Simulation summary

| crystal | symmetry | case | functional | remark | result |
|---|---|---|---|---|---|
| intermetallic PtAu₂Cu₃ | C2/m, No. 12 | neutral platinum-on-gold antisite defect (Pt_Au) (site 2 of 3), 36-site supercell, all Δμ = 0 relative to the elemental phases | DFT-HSE06 | doubtful: it includes the strain energy of another functional's geometry | formation energy E_f -0.31 eV |
| (110) intermetallic Y₃ScIn₄ surface | P4/mmm, No. 123 | 10.3-Å-thick slab | DFT-HSE06 | - | theoretical band gap 0.00 eV |
| Ga₆As₅Sb | Cm, No. 8 | - | PBE0 | - | theoretical band gap 1.41 eV |
| Co2ZnAl3 | P4/mmm | (101) surface, 10.9 Å film | DFT-PBEsol | - | average nearest-neighbour interatomic distance 2.429 Å; height difference between the highest and lowest nuclei in the film 10.28 Å; shortest nearest-neighbor distance 2.331 Å |
| (110) intermetallic Mn₂Au₃Al surface | P4mm, No. 99 | 9.5-Å-thick slab | DFT-HSE06 | doubtful: it includes the strain energy of another functional's geometry | surface energy per unit area 0.81 J/m2 |
| VMoN2 | P-6m2 | (11-20) surface, 4.2 Å film | r2SCAN+D3(BJ)-ATM | - | surface energy per unit area 3.19 J/m2 |
| intermetallic Fe₅Pt₄ | I4/mmm, No. 139 | - | DFT-r2SCAN | - | net magnetic moment μ 1.85 μ_B/atom |
| Bi₂Sr₂O₂Se₃ | C2/m, No. 12 | - | DFT-HSE06 | - | theoretical band gap 1.69 eV |
| lacunar spinel V₄GeSe₈ | - | - | DFT-HSE06 | - | maximum atom-resolved spin moment 1.624 Bohr magnetons |
| Si₆CGe₅ | C222, No. 21 | aluminum incorporated on the silicon sublattice (Al_Si) (next to 1 C), 1 out of 12 | MACE-MPA-0 (machine-learned potential) | - | ΔE_sub -0.30 eV |
| Li₃UO₄ (lithium uranium oxide) | I4/mmm, No. 139 | (100) surface, 4.4-Å-thick slab | PBEsol+U | - | surface energy per unit area 0.64 J/m2 |
| Pb₃SnSe₄ (lead tin selenide) | P-1, No. 2 | neutral tin-on-selenium antisite defect (Sn_Se) (next to 5 Pb and 1 Sn), 32-site supercell, all Δμ = 0 relative to the elemental phases | DFT (LDA) | doubtful: it includes the strain energy of another functional's geometry | formation energy E_f 2.05 eV |
| (11-20) Y₃Sb₂Se surface | P-3m1, No. 164 | 6.4-Å-thick slab | HISS+SOC | - | density of states N(E) averaged over approximately EF ± 0.2 eV 0.345 states/eV per atom |
| Ta2NbV2N5 | P3m1 | neutral N vacancy (site 4 of 5), 40-atom cell, from the pure elements | DFT-r2SCAN | doubtful | formation energy E_f 4.51 eV |
| ZrAuGa | Pnma | (110) surface, 3.4 Å film | SevenNet-0 (machine-learned potential) | - | surface energy per unit area 1.40 J/m2 |
| InAlSe3 | R3m | sheet, 1 layer | HSE06+D3(BJ) | - | conduction-band effective mass 0.18 m_e |
| Cd₂SeTe | P4/nmm, No. 129 | - | r2SCAN+rVV10 | - | lattice parameter a 4.156 Å; c-axis length 11.75 Å |
| InGaPSb | Cm | (010) surface, 6.3 Å film | PBEsol+D3 | - | electron affinity 4.58 eV |
| Rb₃NiO₂ (rubidium nickel oxide) | P4₂/mnm, No. 136 | - | DFT-HSE06 | - | net magnetic moment μ 0.17 μ_B/atom |
| Ge₇C | Imm2, No. 44 | neutral germanium vacancy (V_Ge) (site 5 of 7), simulation box of 32 atoms | optPBE-vdW | - | theoretical HOMO-LUMO energy gap ΔEHL 0.000 eV |
| Ni2Co4PdPt | Pm | - | HSE12s | - | density of states N(E) averaged over approximately EF ± 0.4 eV 0.260 states/eV per atom; spin polarisation in the vicinity of the Fermi level 6.56 %; maximum atom-resolved spin moment 2.358 Bohr magnetons |
| intermetallic TaWMo₅ | I4mm, No. 107 | hafnium incorporated on the molybdenum sublattice (Hf_Mo) (site 1 of 5), 1 out of 25 | DFT-HSE06 | - | density of states N(E) averaged over approximately EF ± 0.4 eV 0.373 states/eV per atom |
| intermetallic RuAl₃ | P4₂/mnm, No. 136 | boron incorporated on the aluminum sublattice (B_Al) (9-fold site), 1 out of 24 | DFT-r2SCAN | - | lattice parameter a 6.494 Å; c-axis length 6.390 Å; mean distance between the dopant and its 9 nearest neighbours 2.613 Å; change in cell volume per atom -2.364 % |
| ZrCo2Zn | P4/mmm | Hg substituting for Zn, 1 in 8 | PET-OMAD-S (machine-learned potential) | - | ΔE_sub 0.68 eV |